DFT results

Formula & Space group & Functional & Result \\
\hline
rhombohedral TaBe$_3$ & #166 & r²SCAN & NN Be–Be separation 2.14 Å; shortest Ta–Be distance 2.58 Å \\
C24H18N6 & P-1 & r2SCAN+rVV10 & shortest H–N distance 1.02 Å; shortest C–H distance 1.08 Å; shortest C–N distance 1.17 Å; NN C–C separation 1.36 Å \\
tetragonal Cr$_3$SnN & #115 & r²SCAN & shortest Cr–N distance 2.02 Å; shortest Cr–Sn distance 2.78 Å \\
tetragonal La$_2$SiTe & #123 & r2SCAN+rVV10 & shortest La–Si distance 3.17 Å; shortest La–Te distance 3.17 Å \\
Y3PdPt2InSn2 & Amm2 & r²SCAN & shortest Pd–Sn distance 2.75 Å; shortest Pd–In distance 2.80 Å; shortest Pt–Sn distance 2.86 Å; shortest Y–Pt distance 3.00 Å \\
tetragonal Cd$_4$MnTe$_4$Se & #82 & r2SCAN+rVV10 & shortest Cd–Se distance 2.66 Å; shortest Mn–Te distance 2.71 Å \\
tetragonal ordered SrZn$_2$In$_{0.5}$Al$_{1.5}$ & #115 & r²SCAN & shortest Zn–Al distance 2.56 Å; shortest Zn–In distance 2.72 Å; shortest Sr–Zn distance 3.35 Å \\
FeAlW2O8 & P-1 & r2SCAN+U & shortest W–O distance 1.83 Å; shortest Al–O distance 1.88 Å; shortest Fe–O distance 1.94 Å \\
tetragonal Fe$_2$CoPd$_9$ & #123 & r²SCAN & shortest Fe–Pd distance 2.71 Å; shortest Co–Pd distance 2.72 Å; NN Pd–Pd separation 2.72 Å \\
cubic Y$_2$Ni$_6$B & #225 & r²SCAN & shortest Ni–B distance 2.03 Å; shortest Y–Ni distance 2.75 Å \\
trigonal Gd$_3$AsS$_2$ & #164 & r²SCAN & shortest Gd–S distance 2.82 Å; shortest Gd–As distance 2.87 Å \\
rhombohedral MnFeCo$_4$Ga$_2$ & #166 & r²SCAN & shortest Fe–Co distance 2.43 Å; shortest Co–Ga distance 2.44 Å; shortest Mn–Co distance 2.47 Å \\
triclinic C$_{26}$H$_{34}$N$_8$NiO$_6$S$_2$ & #2 & r2SCAN+rVV10 & shortest C–S distance 1.63 Å; shortest N–Ni distance 2.05 Å \\
orthorhombic Ba$_2$MnThSe$_5$ & #36 & r2SCAN+rVV10 & shortest Mn–Se distance 2.45 Å; shortest Th–Se distance 2.84 Å; shortest Ba–Se distance 3.19 Å \\
trigonal LiBiMnBr$_6$ & #163 & r2SCAN+U+rVV10 & shortest Mn–Br distance 2.70 Å; shortest Li–Br distance 2.79 Å; shortest Bi–Br distance 2.86 Å \\
triclinic Zr$_3$WMn$_8$ & #1 & r²SCAN & NN Mn–Mn separation 2.43 Å; shortest W–Mn distance 2.79 Å; shortest Zr–Mn distance 2.85 Å \\
monoclinic Ba$_2$AlTe$_4$ & #11 & r2SCAN+rVV10 & shortest Al–Te distance 2.57 Å; shortest Ba–Te distance 3.47 Å \\
orthorhombic BaRhBiSb & #63 & r2SCAN+rVV10 & shortest Rh–Sb distance 2.55 Å; shortest Rh–Bi distance 2.76 Å; shortest Ba–Sb distance 3.65 Å \\
orthorhombic TiIrO$_4$ & #65 & r²SCAN & shortest Ir–O distance 1.97 Å; shortest Ti–O distance 1.97 Å \\
orthorhombic Mo$_3$Cr$_5$ & #65 & r²SCAN & NN Cr–Cr separation 2.58 Å; NN Mo–Mo separation 2.65 Å \\
Al2SiO & I-42d & r²SCAN & shortest Al–O distance 1.96 Å; shortest Al–Si distance 2.42 Å \\
monoclinic NiAuZn & #8 & r²SCAN & shortest Ni–Zn distance 2.56 Å; NN Ni–Ni separation 2.58 Å; shortest Au–Zn distance 2.59 Å; shortest Ni–Au distance 2.62 Å \\
monoclinic Rb$_5$Li$_6$B$_{11}$O$_{22}$ & #5 & r²SCAN & shortest B–O distance 1.33 Å; shortest Li–O distance 1.84 Å; shortest Rb–O distance 2.70 Å \\
tetragonal Cu$_9$Ga$_2$Al & #123 & r²SCAN & shortest Cu–Al distance 2.57 Å; NN Cu–Cu separation 2.57 Å; shortest Cu–Ga distance 2.58 Å \\